Simulation summary

Task: estimate the HSE06 result for neutral antisite arsenic on the aluminum sublattice (site 4 of 5) in monoclinic In2Al5As4Sb3 [No. 8] (42 atoms per supercell).
Answer: calculated largest eigenvalue gap in the neighborhood of the Fermi level 0.408 eV, calculated E_LUMO − E_HOMO 0.408 eV, total magnetization of the cell 0.000 Bohr magnetons and largest atomic spin magnetic moment 0.001 Bohr magnetons

Q: What does HSE06 give for iron at the cobalt position in cubic SrLaCoH6 [No. 216] (on 1 of 8 sublattice sites)?
A: The DOS near E_F (about ±0.4 eV) is 0.123 states/eV per atom, the spin polarization around the Fermi energy is 40.12 %, the total magnetization of the cell is 14.79 Bohr magnetons and the largest atomic spin magnetic moment is 1.651 Bohr magnetons.

Q: What does r2SCAN give for a thin (100)-oriented layer of Fe7Ni3 (thickness ≈ 13 Å, indexed as {110} in the underlying cubic cell, Mn substituted for the outermost Fe)?
A: The net magnetization is 2.33 μB/atom.

Task: estimate the MS-B86bl result for germanium at the aluminum position (10-fold site) in orthorhombic PdAl2 [No. 62] (on 1 of 16 sublattice sites).
Answer: DOS near E_F (about ±0.4 eV) 0.242 states/eV per atom